HLE17 gives InAl2As3 (space group Pmn21) an electron effective mass of 0.09 m0.
DFT-PBEsol gives the (100) surface of CaRhNiSi2 (space group I-4m2) (4.0 Å film) a density of states within about 0.2 eV of the Fermi energy of 0.574 states/eV per atom.
DFT-PBEsol predicts that the (110) surface of FeCoSb4 (space group P2/m) (8.4 Å film) (remark: doubtful) has an average nearest-neighbor distance ⟨d_NN⟩ of 2.462 Å, a slab thickness between the outermost nuclei of 6.473 Å and a smallest interatomic separation of 2.441 Å.
PET-OMAD-S (machine-learned potential) gives HfTiN2 (space group P63/mmc) a softest optical mode frequency at q = 0 (negative if unstable) of 80.14 cm⁻¹.
DFT-r2SCAN gives O_N (next to 2 In, 2 Sc and 2 Y) in YSc4In3N8 (space group C2/m) (1 in 16) a length of lattice vector a of 21.42 Å, a unit cell dimension b of 3.255 Å, a unit cell dimension c of 5.657 Å, an average nearest-neighbor distance at the 6-coordinate dopant site of 2.373 Å and a ΔV_atom/V_atom of -0.014 %.
DFT-r2SCAN predicts that a neutral H interstitial in RbKAuSb (space group Ama2) (32-atom cell, from the pure elements) has a formation energy E_f of 1.22 eV.
DFT-HSE06 predicts that Sc_Zr (12-fold site) in Zr5Te4 (space group I4/m) (1 in 15) (remark: doubtful: it includes the strain energy of another functional's geometry) has a substitution energy E_sub of 0.30 eV.
HISS gives 1T-palladium diselenide(11-20) (space group P-3m1) (9.4 Å film) a density of states within about 0.2 eV of the Fermi energy of 0.078 states/eV per atom.
HSEsol predicts that K2CuIrH6(11-20) (space group P-3m1) (11.3 Å film) has an electron affinity of 1.57 eV.
WC predicts that the (11-20) surface of ScSb (space group P63/mmc) (8.2 Å film) (remark: doubtful) has a density of states within about 0.2 eV of the Fermi energy of 0.164 states/eV per atom.
DFT-r2SCAN predicts that Ti2PdN (space group R-3m) has a cell volume per atom of 12.7 Å3/atom.
DFT-PBEsol predicts that YAg8(100) (space group I4/mmm) (8.8 Å film) has a WF of 4.44 eV.
DFT-r2SCAN gives a (110) surface slab of NbPd2 (about 9 Å thick, with Ta for the outermost Nb) a WF of 4.81 eV.
PBEsol+DMFT gives WMoGe2Si2 (space group Amm2) a largest long-lived d-shell local moment in the paramagnetic state of 0.035 μ_B, a largest instantaneous d-shell magnetic moment of 1.685 μ_B and a mass enhancement factor of 1.033.
PBEsol+DMFT predicts that Sc3RhGa2 (space group P4/mmm) has a largest long-lived d-shell local moment in the paramagnetic state of 0.061 μ_B, a largest instantaneous d-shell magnetic moment of 1.215 μ_B and a mass enhancement factor of 1.035.
DFT-HSE06 gives yttrium(II) oxide (YO) (space group R-3m) a theoretical electronic band gap of 0.00 eV.
DFT (LDA) predicts that Bi_Se (site 2 of 2) in Pb3SSeTe (space group P3m1) (1 in 6) (remark: doubtful: it includes the strain energy of another functional's geometry) has a substitution energy E_sub of 1.88 eV.
DFT-PBEsol gives MgPb3S4(11-20) (space group R-3m) (6.1 Å film) a VBM depth below vacuum of 4.63 eV.
DFT-PBEsol gives Mn4FeNi3Ge4 (space group Imm2) a theoretical density of 8.626 g/cc, an average nearest-neighbor distance ⟨d_NN⟩ of 2.390 Å, a length of lattice vector a of 4.018 Å, a unit cell dimension b of 10.21 Å, a unit cell dimension c of 6.964 Å and an average nearest-neighbor distance around Fe (CN = 11) of 2.526 Å.
DFT-r2SCAN gives Ir_Co (site 2 of 4) in Co3Pd2 (space group P-6m2) (16.7% Ir) a density of states within about 0.4 eV of the Fermi energy of 0.999 states/eV per atom, a spin polarisation of the electronic states near the Fermi level of -42.67 %, a total magnetic moment per cell of 11.23 μ_B and a largest on-site spin moment of 2.092 μ_B.
DFT (LDA) gives a 2D sheet of mercury(II) selenide (HgSe) (space group Pnma) (3 layers) a theoretical direct band gap of 0.384 eV. As measured, bulk HgSe (F-43m) has a band gap of 0.0 eV (zero-gap material).
DFT (LDA) gives the (11-20) surface of PtSeTe (space group P3m1) (7.9 Å film) a theoretical electronic band gap of 0.00 eV.
HSEsol gives V_Cl^{0} (site 1 of 3) in a sheet of AgCoCl3 (20-atom cell) (remark: not the ground state; doubtful) an electron affinity of 4.16 eV.
DFT-r2SCAN gives Si_As in Ni7GaAs2 (space group I4/mmm) (1 in 10) a substitution energy E_sub of -0.46 eV.
DFT-PBEsol gives Se_i^{0} in Zn6S5Se (space group C222) (24-atom cell) a theoretical max. energy gap near E_F of 1.443 eV and a theoretical electronic gap between occupied and empty levels of 1.443 eV.
DFT-HSE06 predicts that MgSc4Zr(101) (space group P4/mmm) (12.4 Å film) (remark: doubtful: it includes the strain energy of another functional's geometry) has an E_surf of 1.34 J/m².
rVV10 predicts that Te2As2S (space group R-3m) has an incompressibility of 38 GPa.
DFT-HSE06 gives Sr6S5Se (space group C2/m) a formation energy per atom of -2.32 eV per atom.
DFT-PBEsol predicts that YMn2Ge2(100) (space group I4/mmm) (5.8 Å film) has an E_surf of 2.00 J/m².
GAM predicts that MgCdZnSe3 (space group P63mc) has a hole effective mass (harmonic mean over directions) of 0.380 m0.
r2SCAN+SOC gives Ca substituting for Pd in delafossite PdCoO2 (space group R-3m) (1 in 7) a density of states within about 0.4 eV of the Fermi energy of 0.188 states/eV per atom.
DFT-HSE06 gives Ge5S6 (space group C2/m) a theoretical electronic band gap of 0.00 eV.